Calculated properties

Task: estimate the r2SCAN+SOC result for Ga incorporated on the Si sublattice (Ga_Si) (site 2 of 2) in MoSi3C4 (Pmm2) (16.7% Ga-doped).
Answer: DOS within ~0.4 eV of EF 0.332 states/eV per atom

Q: What does r2SCAN-L give for neutral H in an interstitial position (H_i) in Ca3Cu2Zn2P4 (P-3m1) (44-atom cell, chemical potentials of the pure elements) (remark: doubtful: it includes the strain energy of another functional's geometry)?
A: The defect formation energy is 0.5 eV.

Task: estimate the HSE06 result for Sn substituting for Bi (8-fold site) in CaCuBi2 (P4/nmm) (1 in 16).
Answer: DOS within ~0.4 eV of EF 0.386 states/eV per atom

Task: estimate the PBEsol result for a neutral Ni interstitial in KNiRhCl6 (P312) (27-atom cell).
Answer: maximum host-atom displacement 0.631 Å

Q: What does rVV10+SOC give for Y2ScTi3Pt3 (Amm2)?
A: The calculated band gap Eg is 0.0 eV.

Q: What does HSE06 give for TiGeO4 (Pmc2_1)?
A: The calculated max. energy gap near EF is 4.498 eV and the calculated E_gap (HOMO-LUMO) is 4.498 eV.

Q: What does HSEsol give for the (001) face of Sr2Rh3Sb4 (Fmmm) (19.9-Å-thick slab) (remark: doubtful: it includes the strain energy of another functional's geometry)?
A: The E_surf is 0.3 J/m2.

Q: What does PBEsol give for LiSc2NbN4 (Fmm2)?
A: The average electron effective mass is 0.53 m_0.

Q: What does LDA give for Pb7Se6Te (C2/m) (remark: doubtful: it includes the strain energy of another functional's geometry)?
A: The enthalpy of formation is -0.6 eV/atom.

Q: What does PBEsol give for Mg2NiSi (P6_3/mmc)?
A: The compression modulus is 85 GPa.

Task: estimate the LDA result for the (010) face of MgVO3 (Cmcm) (20.3-Å-thick slab).
Answer: net magnetic moment μ 0.2 μB per atom

Task: estimate the r2SCAN+SOC result for the (11-20) face of La3P2 (R-3m) (6.2-Å-thick slab) (remark: doubtful: it includes the strain energy of another functional's geometry).
Answer: E_surf 1.0 J/m2

Q: What does r2SCAN+rVV10 give for neutral Ge on the Mn site (Ge_Mn) (site 1 of 3) in Mn4Fe2GeSi (P-4m2) (32-atom host supercell)?
A: The DOS within ~0.4 eV of EF is 0.615 states/eV per atom, the spin polarisation of the electronic states near the Fermi level is -6.35 %, the total spin magnetic moment of the cell is 60.89 μB and the largest on-site spin moment is 3.305 μB.

Task: estimate the HSE06 result for Mg4Ac8Ni4O23N (P4mm) (remark: doubtful: the cell's symmetry or starting geometry may have kept it from a lower structure).
Answer: calculated E_gap (HOMO-LUMO) 0.000 eV

Q: What does SevenNet-l3i5 (machine-learned potential) give for the neutral O vacancy (V_O) (site 2 of 3) in KH3Cu2P2O8F2 (C2/m) (36-atom cell, chemical potentials of the pure elements)?
A: The defect formation energy is 3.6 eV.

Task: estimate the HSE06 result for Ni incorporated on the Co sublattice (Ni_Co) (site 3 of 3) in RuCo5Al6 (Cmmm) (5% Ni-doped).
Answer: DOS within ~0.4 eV of EF 0.132 states/eV per atom

Q: What does mBEEF give for the neutral Au vacancy (V_Au) in Na3AuIn2 (Fd-3m) (24-atom cell, chemical potentials of the pure elements) (remark: doubtful: it includes the strain energy of another functional's geometry)?
A: The defect formation energy is 1.8 eV.

Task: estimate the r2SCAN+SOC result for the neutral Ca vacancy (V_Ca) in SrCa2Au (P4/mmm) (32-atom cell, chemical potentials of the pure elements).
Answer: defect formation energy 1.4 eV

Task: estimate the r2SCAN result for Ni incorporated on the Ga sublattice (Ni_Ga) in MnGaGe (P4/nmm) (substitution level 1/8).
Answer: DOS within ~0.4 eV of EF 0.382 states/eV per atom, spin polarisation of the electronic states near the Fermi level 6.26 % and largest on-site spin moment 2.400 μB

Task: estimate the r2SCAN result for a neutral Pd-on-Sc antisite in Sc2PdCu (Fm-3m) (32-atom cell).
Answer: DOS within ~0.4 eV of EF 0.648 states/eV per atom

Task: estimate the r2SCAN result for neutral F in an interstitial position (F_i) in Ac2ZnMnO6 (C2/m) (30-atom host supercell).
Answer: total spin magnetic moment of the cell 8 μB and largest on-site spin moment 2.604 μB

Task: estimate the PBEsol result for Sr3Pd2As3 (Cmcm).
Answer: DOS within ~0.4 eV of EF 0.357 states/eV per atom, modulus of rigidity (Hill average) 32.20 GPa, polycrystalline Young's modulus (Hill) 81.39 GPa, Poisson's ratio (Voigt–Reuss–Hill average) 0.264, longitudinal sound velocity vl (polycrystalline) 4.063 km/s and transverse acoustic velocity vT in polycrystalline form 2.302 km/s

Task: estimate the HSE06 result for the (100) face of TiTa2Ge2 (P4/mbm) (10.1-Å-thick slab) (remark: doubtful: it includes the strain energy of another functional's geometry).
Answer: E_surf 2.7 J/m2

Task: estimate the PBEsol result for Pd incorporated on the Au sublattice (Pd_Au) in NbAu2 (P6/mmm) (substitution level 1/18).
Answer: substitutional energy -0.6 eV